Calculated properties

compound; case; functional; remark; result
unsupported 6-cation-layer Hf0.5Zr0.5O2 (100) slab cleaved from the monoclinic P21/c phase; Hf and Zr in alternate planes, with 1 × (O replaced by NH) on each face per 27 Å² cell; HSE06 on r²SCAN+rVV10 geometries; not checked against measurements; "surface energy (mean of both faces, relative to the crystal and free NH3 and H2O at 0 K) 2.3 J/m2; energy relative to the bulk monoclinic (P21/c) phase and free NH3 and H2O at 0 K 663.0 meV per cation; energy change from the bare film (per O replaced by NH, taking up NH3 and giving off H2O, negative if favorable) 1.042 eV"
underdense amorphous InGaZnO4 of density 5.53 g/cm³; "Zn atom (bonded to 4 O; 3.16 Å from the defect) at interstitial H (charge -1; as a hydroxyl; nearest metals Zn at 2.5 Å, Zn at 2.5 Å, Zn at 2.7 Å, Zn at 3.2 Å and Zn at 3.6 Å)"; HSE06 on r²SCAN geometries; "such values missed their lab check; a learned potential made the glass; it may ionize in a larger cell; metals trap two of the electrons, and in HSE06 such forms are almost never as stable as charge +1; includes a lasting rearrangement of the glass"; quadrupole coupling C_Q of ⁶⁷Zn -30.7 MHz
amorphous Al2O3 with 7.2×10¹⁴ OH/cm²; "Mo(CO)6 adsorbed on a full inhibitor layer of benzenethiol (bound by PhSH + OH* → C6H5S* + H2O; 2.7 per nm²), less one molecule per cell,, 1.11 nm² cell"; ωB97M-V//r²SCAN+rVV10; "not checked against measurements; a better pose may have been missed; one patch of a glass that a learned potential made; the slab has a lower form"; molecular adsorption energy (negative if bound) -0.72 eV
F at the Rh/TiN coincidence phase boundary with (111) planes facing each other and Ti-terminated TiN; one solute atom per 1.00 nm², matched at 16:13 surface cells, rotated by 13.9°, TiN strained by -0.4% and -0.4%; DFT-PBEsol; "the same calculation in r2SCAN missed its lab check; an idealized interface, with no sites tried inside the TiN; the conductor would break within itself first"; Rice-Wang change in the work of separation per solute atom (negative if embrittling) (solute on the TiN fracture surface) -4.33 eV
Si(111) whose top-layer Si atoms each carry one H; etch step (*Si)3SiH + HBr(g) → (*Si)3SiBr + H2(g) (HBr replacing H), 1.15 nm² cell; rev-vdW-DF2//r²SCAN+rVV10; r2SCAN+rVV10 missed its lab check on barriers; "activation barrier (from the adsorbed state) 1.14 eV; transition-state energy (relative to the separated reactants) 0.99 eV; reverse barrier (from the adsorbed products) 2.00 eV; overall barrier (largest rise from any state to a later one, desorption included) 1.14 eV"
gaseous GeH3F; name: fluorogermane; ωB97M-V//ωB97X-D3(BJ); -; vertical ionization energy 12.40 eV
TiCl4 adsorbed on bare monoclinic HfO2(001); coverage 0.95 per nm², intact; r²SCAN+rVV10; "the surface is metastable, as it has a lower form; at best metastable, as a reacted form is lower in r2SCAN+rVV10"; "net Bader charge on the adsorbate -0.30 e; vacuum level shift on adsorption 0.20 eV"
gaseous CFBrI; name: bromofluoroiodomethyl radical; binary-encounter-Bethe (BEB) theory on Hartree-Fock orbitals with an ωB97M-V threshold; not checked against measurements; "electron-impact ionization rate coefficient (Maxwellian electrons, kT = 2 eV) 4.2e-16 m³/s; electron-impact ionization rate coefficient (Maxwellian electrons, kT = 3 eV) 3.1e-15 m³/s; electron-impact ionization rate coefficient (Maxwellian electrons, kT = 5 eV) 1.8e-14 m³/s; electron-impact ionization rate coefficient (Maxwellian electrons, kT = 10 eV) 8.5e-14 m³/s"